RuAl2(001) surface (#139), 4.2 Å thick by HSE06 hybrid DFT → electron work function 3.58 eV
TiCrMnAl(110) surface (#216), 8.4 Å thick by DFT-LDA → electron work function 4.59 eV
SrRh2Zn (R-3m), (11-20) surface, 10.9 Å film by r2SCAN meta-GGA → electron work function 3.73 eV
V5Ru2 (C2/m), (100) surface, 9.3 Å film by r²SCAN+SOC → electron work function 3.99 eV